Task: estimate the hybrid DFT (HSE06) result for the (11-20) PtB surface in P-3m1, no. 164 (6.1 Å film).
Answer: work function φ 4.96 eV

Q: What does hybrid DFT (HSE06) give for ScHfZrAl3 in Imm2?
A: The computed energy gap is 0.00 eV.

Q: What does optB88-vdW give for neutral Sc on the Pt site in Sc4Pt2AgZn in R-3m, no. 166 (32-atom cell, from the pure elements) (remark: doubtful: it includes the strain energy of another functional's geometry)?
A: The formation energy is 3.49 eV.

Q: What does TASK give for a neutral Li vacancy in elpasolite-type K2LiFeF6 in Fm-3m, no. 225 (40-atom cell)?
A: The cell spin magnetic moment is 19 μB and the largest on-site spin moment is 4.361 μB.